Calculated properties

O diffusion along the (11-24)[1-100] symmetric tilt grain boundary in hcp Ru was studied in DFT (r2SCAN) (remark: this method missed its lab check), where its segregation energy from its most stable site in bulk Ru (negative if bound) equals -1.96 eV.